{"compound": "(010)-oriented Ti₆MoCo₅ surface", "space_group": "Cmmm, No. 65", "system": "18.8 Å film", "method": "DFT-PBEsol", "calculated band gap [eV]": 0.0}
{"compound": "(110)-oriented Zr₃ZnO surface", "space_group": "Cmcm, No. 63", "system": "9.7 Å film", "method": "DFT (r2SCAN)", "calculated band gap [eV]": 0.0}
{"compound": "Sb₂SnTe₄Se", "space_group": "P1, No. 1", "method": "SCAN0", "calculated band gap [eV]": 2.0}
{"compound": "TiNi2CuAl2", "space_group": "Amm2", "system": "(010) surface, 8.5 Å film", "method": "HISS", "calculated band gap [eV]": 0.0}